Computed values

At the LDA level, the (100) face of K2NaScF6 (I4/m, no. 87) (film 8.9 angstroms in thickness) shows an electron affinity χ of 2.3 eV.

At the r²SCAN+D3(BJ) level, a 2D sheet of NiO2 (P63mc, no. 186) (4-layer stack) shows an energy of cleavage of 0.4 J m⁻².